Computed values

PBE0-D3(BJ)//ωB97X-D3(BJ) gives the gas-phase dissociation Zr(NH2)(NMe2) → Zr(NMe2) + NH2 (remark: not checked against measurements; a ground state's spin is unsure) a bond dissociation energy at 0 K of 4.33 eV.
r²SCAN-D4//ωB97X-D3(BJ) predicts that the gas-phase dissociation Mo(CO)4(NH3) → Mo(CO)4 + NH3 (remark: not checked against measurements) has a bond dissociation energy at 0 K of 1.28 eV.